DFT results

| formula | symmetry | system | method | remark | result |
|---|---|---|---|---|---|
| rock-salt PbSe | Fm-3m | Zr on Pb's site | r²SCAN+rVV10 with HSE06 band edges + a hydrogenic model with r²SCAN's band mass | spin-orbit coupling matters here, and is left out; less sure for a partly filled d or f shell; this method missed its lab check | E(2+/+) - E_VBM 0.72 eV; E_CBM - E(2+/+) 0.00 eV; E(+/0) - E_VBM 0.72 eV; E_CBM - E(+/0) 0.00 eV |
| amorphous Ga2O3 | - | O atom (bonded to 3 Ga; 2.63 Å from the defect) at interstitial H (charge -1; as H on metal; nearest metals Ga at 1.6 Å, Ga at 2.3 Å, Ga at 3.0 Å, Ga at 3.1 Å and Ga at 3.2 Å) | HSE06 on r²SCAN geometries | such values missed their lab check; a learned potential made the glass; usually not the lowest form at this charge | oxygen-17 quadrupolar coupling C_Q -3.56 MHz |
| 2H-AlN | - | S-Zr pair (S_{N}–Zr_{Al}), charge 0, spin 1, about C3v symmetry, nucleus: Al with 3 N at 1.85 to 1.87 Å and 1 S at 2.19 Å, 3.77 Å from the atom with the most spin, mean of 3 alike | DD-PBE0 on HSE06 geometries | - | quadrupole coupling constant CQ(²⁷Al) 9.69 MHz; atomic spin population (Voronoi partitioning) 0.024 electrons |
| third transition state of Ga-As bond oxidation in a Ga(OH)2(H2O)-AsH2 cluster representing GaAs, by H2O2 in water | - | 1 further explicit water, etchant at 1 mol/L, multistep oxidation; at this point: As-O forms, Ga-As breaks, O-O breaks and H transfer | B3LYP-D4/C-PCM | - | d(Ga–As) for the bond to the leaving group 2.957 angstrom; magnitude of the imaginary wavenumber 550 1/cm |
| pristine Co(0001) | - | O atom (bonded to C, and to 2 Co of the surface) of intact adsorbed EtCOOH, coverage = 1.19/nm2 | r²SCAN ΔSCF on r²SCAN+rVV10 geometries | not checked against measurements | core-level O 1s binding-energy shift (relative to O bonded to C in gaseous EtCOOH, after adding the adsorbate-free surface's work function) -0.41 eV; initial-state part of the O 1s shift (relative to O bonded to C in gaseous EtCOOH, after adding the adsorbate-free surface's work function) 3.03 eV; final-state (screening) part of the O 1s shift (relative to O bonded to C in gaseous EtCOOH, after adding the adsorbate-free surface's work function) -3.44 eV |
| SiH3N(CH3)2 adsorbed on Ni/Si-terminated NiSi(111) precovered with 1.9 (EtCp) per nm² | - | lateral cell area: 1.54 nm² | optB88-vdW//rev-vdW-DF2 | the same calculation in rev-vdW-DF2 missed its lab check on clean surfaces; an adsorbed state may be short-lived; it may split as it lands; the clean surface's cell may differ in width | ΔΔE_ads vs. clean surface (positive = weaker binding) 0.38 eV |
| antiferroelectric ZrPbO3 | - | substitutional Fe impurity at the Zr site | HSE | less sure for a partly filled d or f shell; the host's gap is unsure; this method missed its lab check | E(-/2-) - E_VBM 2.49 eV; E_CBM - E(-/2-) 1.43 eV |
| parallel-aligned 2L GaS under interlayer sliding from AbbA-BccB to AbbA-CaaC stacking | - | with -2% biaxial strain applied, stacking notation starts at the bottom, capitals mark anions | r²SCAN+rVV10 | not checked against measurements | lattice constant (fixed at the monolayer value under this strain) 3.505 angstrom; change in the electrostatic potential rise from the vacuum below to the vacuum above 24.7 mV; 2D switchable OOP polarization (half the absolute change in dipole moment per area) 0.109 pC/m; interlayer binding energy 15.62 meV/Å²; interlayer slip barrier 11.73 meV per unit cell; activation energy per unit area for layer sliding 1.103 meV/Å² |
| CH3C(CH2)(CH3)NH2(a) → CH3C(CH2)2NH2(a) + H(a) on the Pt(111) facet | - | - | rev-vdW-DF2 | not checked against measurements | ΔE_rxn (species adsorbed separately) -0.30 eV |
| onefold-coordinated O atom bonded to a single Al near the interface of amorphous Al2O3 on monolayer WSe2 | - | distance from interface 2 into the amorphous Al2O3: 1.0 Å | HSE06+D3(BJ) | one site in one model; one charge is only metastable; a nearby site is lower; a lower state of another sort isn't counted; includes a wider rearrangement of the stack; the defect moves or rebonds away from this site; this method missed its lab check; includes rebonding | ΔQ (0/-1) 6.5 amu^½ Å |
| dangling bond on an N atom bonded to two Si, near Si3N4/polar-Al0.25Ga0.75N interfaces | - | 4.8 Å into the amorphous Si3N4 from interface 2, the N face, (000-1), of Al0.25Ga0.75N against Si3N4, total charge +1, reaction: N-H + H on an anion → bare N + H2 | r²SCAN | one path at one site in one model; the path dips below its start; not checked against measurements | initial state energy (EIS) with respect to the isolated neutral DB, gaseous H2 and a hole at the Al0.25Ga0.75N valence band edge -4.23 eV |
| hydroxylated monoclinic ZrO2(-111) surface (4.5 bridging OH/nm²) | - | surface Zr atom (bonded to 6 O, and to N of the adsorbate; 1.5 Å below the adsorbate-free surface's top heavy atom) beside the adsorbed product of the step O-Hf(NEtMe)3* + H2O → O-Hf(NEtMe)2(OH)* + HNEtMe (earlier: Hf(NEtMe)4 binds at O-H and loses NEtMe as HNEtMe), coverage = 0.75/nm2 | HSE06 ΔSCF on r²SCAN+rVV10 geometries | its lab check passed, but had no case like this; the product may have lower forms; less sure for a transition metal in a compound | zirconium 3d5/2 core-electron binding energy shift (ΔCEBE) from the same level in the substrate -0.03 eV |
| reaction cyclo[CCCHCHCH]* → CHCHCCCH* on Co/Si-terminated CoSi(100) precovered with 16.2 Si per nm² | - | lateral cell area: 1.17 nm² | rev-vdW-DF2 | this method missed its lab check on clean surfaces' barriers; the surface itself rearranges; the layer rearranges into a lower form than its reference; an adsorbed state may be short-lived; the barrier may be far too high, as the path may not begin at the reactant's lowest pose; the layer is metastable | reverse activation barrier from the adsorbed product 1.01 eV |
| low-cristobalite SiO2(101) carrying 4.9 single (Q³) SiOH groups per 100 Å² | - | reaction O-Al(iBu)2* + NH3 → O-Al(iBu)(NH2)* + isobutane (co-reactant's ligand exchange; following O-H* + Al(iBu)3 → O-Al(iBu)2* + isobutane; the grafted Al is bonded to one O and one OH of the surface), lateral cell size 1.63 nm² | HSE06-D3(BJ)//r²SCAN+rVV10 with a ωB97M-V cluster correction | not checked against measurements; includes a rearrangement of the surface | E(pre-reaction complex) − E(surface) − E(gas-phase reactant) -1.14 eV |
| SiH3SiHSiH3 adsorbed on Si-terminated Mo3Si(110) precovered with 14.8 F per nm² | - | lateral cell area: 1.35 nm² | rev-vdW-DF2 | the surface itself rearranges; the layer rearranges into a lower form than its reference; may include a further rebuilding of the surface | Bader charge on the adsorbate (net) 0.19 e; adsorption-induced work function shift Δφ -0.69 eV; highest adsorbate normal-mode frequency (harmonic approximation) 2247 1/cm |
| antipolar orthorhombic HfO2 (space group 61, Pbca) with La occupying 12.5% of cation sites and compensating vacancies on 3.12% of O sites, dopant layers filling adjacent cation planes in turn along the polar phase's b axis | - | fully relaxed Hf28La4O62 supercell | r²SCAN | not checked against measurements | smallest pseudocubic lattice constant 5.100 angstrom; intermediate edge length of the pseudocubic cell 5.145 angstrom; length of the longest pseudocubic cell edge 5.273 angstrom |
| Zn-site-doped InGaZnO4 (R3m, Zr/(Zr + Zn) = 4 at.%, N_Zr = 4.9×10²⁰ cm⁻³) | - | layered Ga/Zn ordering, periodically repeated neutral impurities, r2SCAN lattice of the pure host crystal, spin-orbit coupling not included | TASK on r²SCAN geometries | not checked against measurements | center of the conduction-band Zr d level relative to the valence band edge 5.11 eV; lowest energy of the zirconium d level in the conduction band, referenced to the top of the valence band 5.07 eV; Zr d-level top in the CB (relative to VBM) 5.17 eV; filling fraction of the Zr d band within the conduction band 0.0 %; Zr character of the Zr d level in the conduction band 54 % |
| ordered Hf0.5Zr0.5O2 | Pc, no. 7 | substitutional N impurity at the O site, 2Hf+2Zr-coordinated O site (mean 2.19 Å), net spin polarization 1 μB in the 0 charge state and 0 μB in the -1 charge state, 0 state taken in its metastable configuration | r²SCAN | one charge is never the lowest (negative U); the host also self-traps holes; such barriers missed their lab check, and real ones can be far lower | classical activation energy for hole capture at charge -1, from the CC diagram 0.00 eV; Marcus barrier for hole capture in charge state -1 0.01 eV |
| amorphous gallium-zinc oxide (1:1 Ga:Zn) | - | Ga atom (bonded to 4 O; 3.55 Å from the defect) at interstitial H (charge -1; as H on metal; nearest metals Zn at 1.6 Å, Zn at 1.7 Å, Ga at 3.2 Å, Ga at 3.2 Å and Ga at 3.5 Å) | LAK on r²SCAN geometries | such values missed their lab check; a learned potential made the glass; usually not the lowest form at this charge; includes a lasting rearrangement of the glass | ⁷¹Ga quadrupole coupling constant (C_Q) -11.4 MHz |
| the transition state in the aqueous oxidation of the Ge-Ge bond of Ge(OGeH3)(GeH3)2-GeH3 (a cluster model of germanium under its native oxide) by H2O2 | - | 3 further explicit waters, etchant at 1 mol/L, one-step oxidation; at this point: 2 Ge-O bonds form, Ge-Ge breaks and O-O breaks | ωB97M-V/SMD//B3LYP-D4 | - | WBI of the Ge–Ge bond to the leaving group 0.74; IAO partial charge of the central Ge 0.55 e; leaving-germanium IAO charge 0.29 e; Wiberg bond order (WBO) of the forming germanium–oxygen bond 0.36 |
| amorphous In-Ga-Zn oxide (In:Ga:Zn = 1:3:2) | - | Zn atom (neighbours O at 1.87, 1.92, 1.97 and 2.30 Å; nearest metal Ga at 2.87 Å; 2.61 Å from the defect) at an O vacancy (charge +2; the missing O was bonded to 2 Ga and 1 Zn; nearest metals Ga at 1.9 Å, Zn at 2.6 Å, Ga at 2.6 Å, Ga at 3.3 Å and Zn at 3.4 Å) | r²SCAN | such values missed their lab check; a learned potential made the glass | ⁶⁷Zn NMR quadrupolar coupling parameter C_Q 33.3 MHz; quadrupolar asymmetry parameter ηQ 0.60 |
| Rh(CH2CHCH2)(CO)2 adsorbed on Si-terminated MnP-type RhSi(011) (axes b < a < c) precovered with 20.2 Rh per nm² | - | 1.58 nm² cell | rev-vdW-DF2 | an adsorbed state may be short-lived; it may split as it lands | minimum Rh(ads)-Rh(surf) bond distance 2.62 angstrom; shortest C–Rh bond length between adsorbate and surface 1.97 angstrom; shortest O–Rh bond length between adsorbate and surface 2.16 angstrom; largest Rh-C bond length inside the adsorbate 2.29 angstrom; longest C-C bond length in the adsorbate 1.46 angstrom; largest C-O bond length inside the adsorbate 1.25 angstrom |
| SrO | Fm-3m | (210) surface, 16.2 Å slab, relaxed in the 1×1 cell, cut between atomic planes 1.15 Å apart, with Sr and O outermost on both sides, for the outermost Sr atom | r²SCAN | may depend on the slab's thickness | outward relaxation relative to the bulk-terminated position -0.07 angstrom; displacement parallel to the surface from the ideal bulk site 0.20 angstrom; q_Bader 1.53 e; shortest Sr-O interatomic distance 2.351 angstrom |
| a-InGaZnO (In:Ga:Zn = 3:2:1) | - | O atom (neighbours Ga at 1.82 Å (which has 4 O), In at 2.15 Å (6 O), In at 2.36 Å (6 O)), pristine structure from quench run 7, 1 eV line broadening, absolute energy scale set by the measured peak of ZnO | LAK with a full core hole on r²SCAN geometries | such values missed their lab check; a learned potential made the glass | photon energy at which the O K-edge absorption cross section first reaches 0.25 Mb 531.46 eV; intensity-weighted mean energy of the O K-edge absorption (528–548 eV) 538.08 eV; energy position of peak 1 of 3 in the O K-edge X-ray absorption near-edge structure 532.7 eV; O K-edge NEXAFS peak energy (2nd peak out of 3) 536.9 eV; position of the 3rd of 3 oxygen K-edge X-ray absorption peaks 539.8 eV |
| ZrO2(001) thin-film capacitor (monoclinic P21/c phase, Ir(110) electrodes, short-circuited) | - | 8 cation planes thick, polar-phase lattice imposed, twofold axis a aligned with the polar phase's long axis, fcc iridium strained to the film, atomically sharp single-domain model | LDA on r²SCAN+rVV10 geometries | not checked against measurements | total energy referenced to the corresponding polar-phase capacitor -25 meV per formula unit; combined interface and field term in the energy relative to the polar-film capacitor 0.12 J/m^2 |
| Si–N bond cleavage by aqueous H2PO4⁻ in the silicon nitride cluster model Si(NHSiH3)2(NH2)-NH2 | - | 3 added explicit waters, c(etchant) = 1 mol/L, along the associative path | LC-ωPBE-D3(BJ)/SMD//B3LYP-D4 | this method missed its lab check | free energy of the pre-reaction complex with respect to the isolated reactants at 25 °C 13.1 kJ/mol; ΔG of TS1 for Si-O bond formation at 25 °C with respect to the separate reactants 25.5 kJ/mol; ΔG for forming the first intermediate, an adduct, from the separate reactants at 25 °C -35.8 kJ/mol; second-intermediate free energy referenced to the free reactants (adduct, 25 °C) -29.1 kJ/mol; ΔG‡(TS2, H transfer) measured from the separated reactants at 25 °C -26.4 kJ/mol; free energy of adduct intermediate IM3 with respect to the isolated reactants at 25 °C -34.0 kJ/mol |
| the aqueous cleavage of the Si-Si bond of Si(SiH3)3-SiH3 (a cluster model of silicon) by HF with H3O⁺ | - | 3 further explicit waters, etchant at 1 mol/L, its parts already together, direct path with no adduct | ωB97M-V/C-PCM//B3LYP-D4 | this method missed its lab check; the change with temperature is unreliable | base-10 logarithm of the per-bond Eyring rate in s⁻¹ at 80 °C and a pre-associated etchant concentration of 1 mol L⁻¹ -17.2 |
| α-Al2O3(0001) hydroxylated to 15.3 bridging OH/nm² | - | reaction O-H* + O-Al(OiPr)2* → (O)2Al(OiPr)* + iPrOH (later ligand exchange; following O-H* + Al(OiPr)3 → O-Al(OiPr)2* + iPrOH; the grafted Al is bonded to one O and two OH of the surface), lateral cell size 1.37 nm² | HSE06-D3(BJ)//r²SCAN+rVV10 | - | E_LUMO − E_vac of the slab after reaction, with any gaseous byproduct removed -0.92 eV |
| ZrSi2 | Cmcm, no. 63 | substitutional Ta impurity at the Si site, energetically preferred site among the inequivalent ones | r²SCAN | not checked against measurements | Ta impurity formation energy, referenced to bulk Ta and bulk Si 1.60 eV |
| a-InGaZnO (In:Ga:Zn = 10:1:1) | - | In atom (bonded to 5 O; 2.86 Å from the defect) at interstitial H (charge -1; as H on metal; nearest metals In at 1.8 Å, Zn at 2.7 Å, In at 2.9 Å, In at 3.3 Å and Ga at 3.3 Å) | LAK on r²SCAN geometries | such values missed their lab check, which had only other elements; a learned potential made the glass; the structure isn't a minimum in HSE06; usually not the lowest form at this charge | C_Q(¹¹⁵In) -186 MHz |
| reaction AlH3(N(CH3)3)* → AlH2(N(CH3)3)* + H* on Ru(0001) precovered with 1.3 hfac per nm² | - | 1.59 nm² cell, hfac: hexafluoroacetylacetonate | harmonic transition-state theory on rev-vdW-DF2 | this method missed its lab check on clean surfaces' barriers; may be too fast, as any rise to the separated fragments isn't counted | log₁₀ of the reaction probability per gas-surface collision at 300 °C, without blocking by the layer 0.0 |
| wurtzite GaN | P63mc | Rh on Ga's site, charge 0, spin 1, about C3v symmetry, nucleus: Ga with 4 N at 1.94 to 1.96 Å, 3.22 Å from the atom with the most spin, mean of 3 alike | DD-PBE0 on HSE06 geometries | the sign means little, as η is near 1 | nuclear quadrupole coupling constant (NQCC) of gallium-69 6.23 MHz |